r2SCAN meta-GGA predicts that NaCaP₃O₉ (P1̄) has a distance to the next valence band of 0.01 eV.

r2SCAN meta-GGA predicts that Ca₂Zn(BO₃)₂ (C2/m) has a distance to the next valence band of 0.07 eV.

r2SCAN meta-GGA gives FrRb₄F₅ (C2/m) a distance to the next valence band of 0.00 eV.

r²SCAN+rVV10 predicts that C₁₀H₆CoN₆NaO₈ (P1̄) has a distance to the next valence band of 0.03 eV.

r²SCAN+rVV10 gives Cs₂MgGeTe₄ (I4̄2m) a distance to the next valence band of 0.00 eV.

r2SCAN meta-GGA predicts that Ba₃Ga₂O₆ (I4/mmm) has a distance to the next valence band of 0.00 eV.

r2SCAN meta-GGA predicts that M'-thulium orthotantalate has a distance to the next valence band of 0.10 eV.

r2SCAN meta-GGA predicts that tetragonal strontium dicarbide has a distance to the next valence band of 1.01 eV.

r2SCAN meta-GGA predicts that CuIrS₂ (R3̄m) has a distance to the next valence band of 0.18 eV.

r²SCAN+rVV10 gives C8H8O4F2 (P-1) a distance to the next valence band of 0.94 eV.

r²SCAN+rVV10 predicts that Sr₂SeAt₂ (P3̄m1) has a distance to the next valence band of 0.00 eV.

r2SCAN meta-GGA predicts that CdZnGe₂P₄ (I4̄) has a distance to the next valence band of 0.01 eV.

r2SCAN meta-GGA predicts that BaMgAsH (P3m1) has a distance to the next valence band of 0.26 eV.

r²SCAN+rVV10 gives potassium hexabromopalladate (K₂PdBr₆) (Fm3̄m) a distance to the next valence band of 0.00 eV.

r²SCAN+rVV10 predicts that Sr3GaSb3 (P21/c) has a distance to the next valence band of 0.02 eV.

r2SCAN meta-GGA gives pyrite-type zinc diselenide a distance to the next valence band of 0.00 eV.

r²SCAN+rVV10 gives C₃Se₂Cl₄ (P2₁/m) a distance to the next valence band of 0.00 eV.

r²SCAN+rVV10 gives bismuth triselenide (Bi₂Se₃) (P3̄m1) a distance to the next valence band of 0.97 eV.

r2SCAN meta-GGA predicts that RbLiCN₂ (P2/c) has a distance to the next valence band of 0.22 eV.

r2SCAN meta-GGA gives PbZnTi₂O₆ (C2/c) a distance to the next valence band of 0.24 eV.

r²SCAN+rVV10 predicts that C₈H₁₄ClNO (P2₁) has a distance to the next valence band of 0.35 eV.

r²SCAN+rVV10 gives KTlPdBr₆ (C2) a distance to the next valence band of 0.20 eV.

r²SCAN+U+rVV10 gives Ti(HPO₃)₂ (P3̄) a distance to the next valence band of 0.17 eV.

r²SCAN+rVV10 predicts that C₈H₁₈N₄O₃ (C2/c) has a distance to the next valence band of 0.00 eV.